DFT results

Calculations on triclinic WO3 [P-1] with r2SCAN yield a F$_{vib}$(50 K) of 75 meV per atom, a F$_{vib}$(100 K) of 74 meV per atom, a F$_{vib}$(200 K) of 65 meV per atom, a F$_{vib}$(298 K) of 49 meV per atom, a F$_{vib}$(600 K) of -35 meV per atom and a F$_{vib}$(1000 K) of -199 meV per atom. Calculations on CsAgF$_3$ [No. 140] with r2SCAN yield a F$_{vib}$(50 K) of 32 meV per atom, a F$_{vib}$(100 K) of 27 meV per atom, a F$_{vib}$(200 K) of 6 meV per atom, a F$_{vib}$(298 K) of -26 meV per atom, a F$_{vib}$(600 K) of -165 meV per atom and a F$_{vib}$(1000 K) of -409 meV per atom. Calculations on Nd$_4$Cu$_2$O$_7$ [No. 12] with r2SCAN yield a F$_{vib}$(50 K) of 51 meV per atom, a F$_{vib}$(100 K) of 48 meV per atom, a F$_{vib}$(200 K) of 35 meV per atom, a F$_{vib}$(298 K) of 12 meV per atom, a F$_{vib}$(600 K) of -95 meV per atom and a F$_{vib}$(1000 K) of -294 meV per atom. With r2SCAN+rVV10, we obtain for CrV$_2$Se$_2$S$_4$ [No. 7] a F$_{vib}$(50 K) of 45 meV per atom, a F$_{vib}$(100 K) of 43 meV per atom, a F$_{vib}$(200 K) of 30 meV per atom, a F$_{vib}$(298 K) of 9 meV per atom, a F$_{vib}$(600 K) of -99 meV per atom and a F$_{vib}$(1000 K) of -299 meV per atom. Calculations on BaSnV$_2$O$_8$ [No. 147] with r2SCAN yield a F$_{vib}$(50 K) of 70 meV per atom, a F$_{vib}$(100 K) of 68 meV per atom, a F$_{vib}$(200 K) of 56 meV per atom, a F$_{vib}$(298 K) of 36 meV per atom, a F$_{vib}$(600 K) of -58 meV per atom and a F$_{vib}$(1000 K) of -238 meV per atom. With r2SCAN, we obtain for BaAgB$_9$O$_{15}$ [No. 161] a F$_{vib}$(50 K) of 121 meV per atom, a F$_{vib}$(100 K) of 120 meV per atom, a F$_{vib}$(200 K) of 112 meV per atom, a F$_{vib}$(298 K) of 100 meV per atom, a F$_{vib}$(600 K) of 36 meV per atom and a F$_{vib}$(1000 K) of -94 meV per atom. Calculations on Am$_4$OBr$_6$ [No. 186] with r2SCAN+rVV10 yield a F$_{vib}$(50 K) of 19 meV per atom, a F$_{vib}$(100 K) of 10 meV per atom, a F$_{vib}$(200 K) of -21 meV per atom, a F$_{vib}$(298 K) of -64 meV per atom, a F$_{vib}$(600 K) of -240 meV per atom and a F$_{vib}$(1000 K) of -532 meV per atom. Calculations on Ca4GeP4 [P42/nmc] with r2SCAN yield a F$_{vib}$(50 K) of 36 meV per atom, a F$_{vib}$(100 K) of 34 meV per atom, a F$_{vib}$(200 K) of 18 meV per atom, a F$_{vib}$(298 K) of -7 meV per atom, a F$_{vib}$(600 K) of -128 meV per atom and a F$_{vib}$(1000 K) of -347 meV per atom.